Computed values

compound & space group & method & remark & result \\
\hline
Bi2Sr2CdCu2O8 & I4/mmm & DFT (LDA) & doubtful & DOS near EF (about ±0.4 eV) 0.173 states/eV per atom \\
barium silver antimonide (Ba2AgSb) & Fm-3m & DFT-PBE & - & a-axis lattice constant 8.371 Å; ρ 5.709 g/cm3; mean nearest-neighbour distance 3.625 Å; shortest bond length from Sb to its first coordination sphere 3.625 Å; longest Sb–neighbour distance in the first coordination sphere 3.625 Å \\
SnSi7Ge8 & Pm & PET-OMat-S (machine-learned potential) & - & K0 68 GPa \\
copper aluminum germanide (Cu6AlGe) & Pmm2 & DFT-PBEsol & - & longest Cu–neighbour distance in the first coordination sphere 2.623 Å \\